We ran r2SCAN, with independent particles on trinickel silicide [Pm-3n, cubic] and found that its film's extinction coefficient k at 365 nm is 2.20 and its film's refractive index n at 365 nm is 1.99.

When MoO(PO4) [P4/n, tetragonal] is calculated with r2SCAN+rVV10 with the gap of HSE06, with independent particles, the film's extinction coefficient k at 365 nm is 0.22 and the film's refractive index n at 365 nm is 2.08.

We ran r2SCAN with the gap of HSE06, with independent particles on Cu2HgO4 [P21/c, monoclinic] and found that its film's extinction coefficient k at 365 nm is 1.33 and its film's refractive index n at 365 nm is 2.56.

We ran r2SCAN, with independent particles on Zr2Co6B [Fm-3m, cubic] and found that its film's extinction coefficient k at 365 nm is 3.47 and its film's refractive index n at 365 nm is 2.38.

When Tb4CS2 [Cmmm, orthorhombic] is calculated with r2SCAN, with independent particles, the film's extinction coefficient k at 365 nm is 1.31 and the film's refractive index n at 365 nm is 2.16.

When CuAlGeS4 [I-4, tetragonal] is calculated with r2SCAN+rVV10 with the gap of HSE06, with independent particles, the film's extinction coefficient k at 365 nm is 0.71 and the film's refractive index n at 365 nm is 3.22.

When Ti3Ni2In [P4/mmm, tetragonal] is calculated with r2SCAN, with independent particles, the film's extinction coefficient k at 365 nm is 2.84 and the film's refractive index n at 365 nm is 2.92.

We ran r2SCAN+U with the gap of HSE06, with independent particles on cubic hafnium vanadate [Pa-3, cubic] and found that its film's extinction coefficient k at 365 nm is 0.00 and its film's refractive index n at 365 nm is 2.18.

We ran r2SCAN, with independent particles on Er3TlN [Pm-3m, cubic] and found that its film's extinction coefficient k at 365 nm is 2.38 and its film's refractive index n at 365 nm is 2.10.

When alpha-quartz-type ferric orthophosphate is calculated with r2SCAN with the gap of HSE06, with independent particles, the film's extinction coefficient k at 365 nm is 0.00 and the film's refractive index n at 365 nm is 1.85.

We ran r2SCAN, with independent particles on Mg3Ga [Pm-3m] and found that its film's extinction coefficient k at 365 nm is 3.71 and its film's refractive index n at 365 nm is 0.78.

We ran r2SCAN, with independent particles on Sc6TeSe5 [C2/m, monoclinic] and found that its film's extinction coefficient k at 365 nm is 0.76 and its film's refractive index n at 365 nm is 2.41.

When AgHgAsO4 [Fdd2] is calculated with r2SCAN+rVV10, with independent particles, the film's extinction coefficient k at 365 nm is 0.43 and the film's refractive index n at 365 nm is 2.33.

We ran r2SCAN+rVV10, with independent particles on Ni6SbTe2 [I4mm, tetragonal] and found that its film's extinction coefficient k at 365 nm is 1.87 and its film's refractive index n at 365 nm is 2.17.

We ran r2SCAN with the gap of HSE06, with independent particles on orthorhombic Bi5O7I and found that its film's extinction coefficient k at 365 nm is 0.00 and its film's refractive index n at 365 nm is 2.65.

We ran r2SCAN, with independent particles on SrRhCd [P21/c, monoclinic] and found that its film's extinction coefficient k at 365 nm is 2.48 and its film's refractive index n at 365 nm is 1.67.

We ran r2SCAN, with independent particles on Y3CBi [Cmmm, orthorhombic] and found that its film's extinction coefficient k at 365 nm is 2.08 and its film's refractive index n at 365 nm is 2.96.

When L21 Ni2NbGa is calculated with r2SCAN, with independent particles, the film's extinction coefficient k at 365 nm is 3.54 and the film's refractive index n at 365 nm is 3.86.

We ran r2SCAN, with independent particles on ThIr2Si2 [P4/nmm, tetragonal] and found that its film's extinction coefficient k at 365 nm is 2.34 and its film's refractive index n at 365 nm is 2.76.

When SmRu2Si2 [I4/mmm, tetragonal] is calculated with r2SCAN, with independent particles, the film's extinction coefficient k at 365 nm is 1.78 and the film's refractive index n at 365 nm is 2.43.

We ran r2SCAN, with independent particles on dinickel germanide [P63/mmc, hexagonal] and found that its film's extinction coefficient k at 365 nm is 1.86 and its film's refractive index n at 365 nm is 2.52.

When Sc3CoGe3 [C2/m] is calculated with r2SCAN, with independent particles, the film's extinction coefficient k at 365 nm is 2.25 and the film's refractive index n at 365 nm is 2.73.

We ran r2SCAN with the gap of HSE06, with independent particles on BaW2O6 [C2/m, monoclinic] and found that its film's extinction coefficient k at 365 nm is 0.35 and its film's refractive index n at 365 nm is 2.23.

We ran r2SCAN, with independent particles on HfTa3C2 [P-3m1, trigonal] and found that its film's extinction coefficient k at 365 nm is 2.41 and its film's refractive index n at 365 nm is 2.91.